Simulation summary

- Bi3Ag2Sr3 (space group Cmcm): r2SCAN+rVV10 imaginary part of the interband dielectric function at 0.5 eV 15, imaginary part of the interband dielectric function at 0.75 eV 8.3, imaginary part of the interband dielectric function at 1 eV 8.1, imaginary part of the interband dielectric function at 1.25 eV 9.1, imaginary part of the interband dielectric function at 1.5 eV 11, imaginary part of the interband dielectric function at 2 eV 12
- AgRh2Mg6 (space group P-3m1): r2SCAN imaginary part of the interband dielectric function at 0.5 eV 78, imaginary part of the interband dielectric function at 0.75 eV 39, imaginary part of the interband dielectric function at 1 eV 23, imaginary part of the interband dielectric function at 1.25 eV 13, imaginary part of the interband dielectric function at 1.5 eV 11, imaginary part of the interband dielectric function at 2 eV 11
- Pb2Pt2K (space group C2/m): r2SCAN imaginary part of the interband dielectric function at 0.5 eV 48, imaginary part of the interband dielectric function at 0.75 eV 43, imaginary part of the interband dielectric function at 1 eV 30, imaginary part of the interband dielectric function at 1.25 eV 21, imaginary part of the interband dielectric function at 1.5 eV 19, imaginary part of the interband dielectric function at 2 eV 15
- Pt6Mg5Sb (space group Immm): r2SCAN imaginary part of the interband dielectric function at 0.5 eV 88, imaginary part of the interband dielectric function at 0.75 eV 58, imaginary part of the interband dielectric function at 1 eV 38, imaginary part of the interband dielectric function at 1.25 eV 25, imaginary part of the interband dielectric function at 1.5 eV 18, imaginary part of the interband dielectric function at 2 eV 14
- Ga2Ti3N (space group P4132): r2SCAN imaginary part of the interband dielectric function at 0.5 eV 48, imaginary part of the interband dielectric function at 0.75 eV 35, imaginary part of the interband dielectric function at 1 eV 30, imaginary part of the interband dielectric function at 1.25 eV 22, imaginary part of the interband dielectric function at 1.5 eV 17, imaginary part of the interband dielectric function at 2 eV 18
- Ca2Ni4SiP3 (space group P4mm): r2SCAN imaginary part of the interband dielectric function at 0.5 eV 51, imaginary part of the interband dielectric function at 0.75 eV 32, imaginary part of the interband dielectric function at 1 eV 19, imaginary part of the interband dielectric function at 1.25 eV 14, imaginary part of the interband dielectric function at 1.5 eV 11, imaginary part of the interband dielectric function at 2 eV 8.7
- Zn7Ni5Sr (space group Imm2): r2SCAN imaginary part of the interband dielectric function at 3 eV 14, imaginary part of the interband dielectric function at 5 eV 4.2
- Co4PdSe8 (space group F-43m): r2SCAN imaginary part of the interband dielectric function at 0.5 eV 44, imaginary part of the interband dielectric function at 0.75 eV 45, imaginary part of the interband dielectric function at 1 eV 16, imaginary part of the interband dielectric function at 1.25 eV 11, imaginary part of the interband dielectric function at 1.5 eV 12, imaginary part of the interband dielectric function at 2 eV 15
- Y2C (yttrium hypocarbide) (space group Fd-3m): r2SCAN imaginary part of the interband dielectric function at 0.5 eV 14, imaginary part of the interband dielectric function at 0.75 eV 20, imaginary part of the interband dielectric function at 1 eV 14, imaginary part of the interband dielectric function at 1.25 eV 8.4, imaginary part of the interband dielectric function at 1.5 eV 8.9, imaginary part of the interband dielectric function at 2 eV 11
- In2PdMg8 (space group Immm): r2SCAN imaginary part of the interband dielectric function at 0.5 eV 63, imaginary part of the interband dielectric function at 0.75 eV 30, imaginary part of the interband dielectric function at 1 eV 27, imaginary part of the interband dielectric function at 1.25 eV 37, imaginary part of the interband dielectric function at 1.5 eV 46, imaginary part of the interband dielectric function at 2 eV 30
- Be5Rh3 (space group Cmmm): r2SCAN imaginary part of the interband dielectric function at 3 eV 16, imaginary part of the interband dielectric function at 5 eV 6.5
- Au2La8Si (space group C2/m): r2SCAN imaginary part of the interband dielectric function at 3 eV 10, imaginary part of the interband dielectric function at 5 eV 5.0
- ZnMn2V (space group P4/mmm): r2SCAN imaginary part of the interband dielectric function at 3 eV 21, imaginary part of the interband dielectric function at 5 eV 11
- Zn8Cu3Y3 (space group Immm): r2SCAN imaginary part of the interband dielectric function at 3 eV 8.6, imaginary part of the interband dielectric function at 5 eV 7.5
- LaRh2Al3 (space group Cmcm): r2SCAN imaginary part of the interband dielectric function at 0.5 eV 59, imaginary part of the interband dielectric function at 0.75 eV 59, imaginary part of the interband dielectric function at 1 eV 41, imaginary part of the interband dielectric function at 1.25 eV 26, imaginary part of the interband dielectric function at 1.5 eV 20, imaginary part of the interband dielectric function at 2 eV 13
- Ga9Ni2Ca3 (space group Immm): r2SCAN imaginary part of the interband dielectric function at 3 eV 17, imaginary part of the interband dielectric function at 5 eV 7.5